Calculated properties

## Ni deposited on Ni(111) by thermal ALD, precursor Ni(Me-amd)2, first co-reactant HI, second co-reactant H2, doses: 10 Pa for 2 s then 100 Pa for 10 s then 100 Pa for 10 s, with 5 s purges, Me-amd: N,N'-dimethylacetamidinate
a mean-field microkinetic model on r2SCAN+rVV10//rev-vdW-DF2 (worse than guessing on published processes) results
remark: this model missed its lab check; the model has no sink for the precursor's carbon, so any that stays limits growth; etching; that may be false, as this functional puts deposition too far uphill
net GPC (Ni, 400 °C): -1.0 atoms/nm²

## thermal ALD of Ni2Si on Ni-terminated δ-Ni2Si(100) (axes b < a < c) from Ni(CH2CHCH2)Cp, then SiH2I2, doses: 10 Pa for 2 s then 100 Pa for 10 s, with 5 s purges
a mean-field microkinetic model on r2SCAN+rVV10//rev-vdW-DF2 (worse than guessing on published processes) results
remark: this model missed its lab check; growth from the precursor alone may be false; the precursor already loosens a ligand as it lands; the model has no sink for the precursor's carbon, so any that stays limits growth; some by-products' volatility is assumed; saturation is unsure, as dense layers rebuild the surface; no growth of Ni2Si; that may be false, as this functional puts deposition too far uphill; a gap in growth may be false, as a full layer can jam in the model
net GPC (Ni, 100 °C): 0.016 atoms/nm²
net GPC (Si, 100 °C): 0.033 atoms/nm²